scalar-relativistic MP2 run on isolated neutral Co–Mo diatomic system, vs. Ecm, classical scattering on the repulsive part of V(r), lowest state found (remark: not checked against measurements; less sure, as one determinant describes the pair poorly; far from CCSD(T), as second order isn't enough) finished: σm at 100 eV = 3.56 Å², σm at 300 eV = 2.35 Å², σm at 1000 eV = 1.36 Å², σm at 3000 eV = 0.727 Å²
HSE06 on r2SCAN geometries run on amorphous mixed oxide of indium, gallium and zinc in the atomic proportions 2:2:1, Zn atom (bonded to 4 O; 2.84 Å from the defect) at interstitial H (charge -1; as a hydroxyl; nearest metals Zn at 2.5 Å, Ga at 2.5 Å, In at 2.8 Å, Zn at 2.8 Å and In at 3.0 Å) (remark: such values missed their lab check; a learned potential made the glass; metals trap two of the electrons, and in HSE06 such forms are almost never as stable as charge +1) finished: QCC C_Q for Zn-67 = 21.2 MHz